Calculated properties

r2SCAN meta-GGA gives CdCu3Y2 in P4mm, tetragonal a volumetric mass density of 6.993 g/cm^3, a mean nearest-neighbour (NN) spacing of 2.757 Å, an a-axis lattice constant of 3.472 Å, a c lattice constant of 9.475 Å and a mean bond length between the Cd site and its 14 nearest neighbours of 3.181 Å.
DFT-LDA predicts that Cd3CoNi2 in P4/mmm, tetragonal (using the CoNi2Ga3 cell parameters) has a computed band gap of 0.00 eV.
MACE-MPA-0 (machine-learned potential) predicts that HfInNbTi in P4mm, tetragonal has a Voigt–Reuss–Hill shear modulus of 42.35 GPa, a modulus of elasticity (Hill average) of 112.4 GPa, an elastic tensor component C11 of 133.7 GPa, an elastic tensor component C12 of 92.80 GPa, an elastic tensor component C13 of 87.51 GPa and an elastic tensor component C33 of 180.9 GPa.
DD-RSH-CAM predicts that BLiO4Si in I-4, tetragonal has a computed lowest direct band-gap energy E_dir of 11.70 eV.